First-principles data

AlN (space group P6_3mc) doped with 6.7×10²⁰ cm⁻³ of C replacing 1.39% of the Al atoms, neutral dopants repeated periodically, r2SCAN lattice constants of the undoped host, site symmetry m (Cs), SOC neglected by r²SCAN (remark: not checked against measurements; another form is close in energy, and other methods may prefer it) -> calculated average minority-spin in-gap impurity band energy relative to the VBM 0.94 eV, calculated onset of the impurity band in the gap (minority spin, VBM set to zero) 0.93 eV, calculated in-gap impurity band (IB) upper edge for minority spin (VBM = 0) 0.95 eV, percentage occupancy of the spin-down (minority) impurity band in the gap 100 %, proportion of the impurity-induced minority-spin gap states residing on carbon 0.0 %, combined contribution of the sites adjacent to the C dopant to the spin-minority defect band in the gap 68 %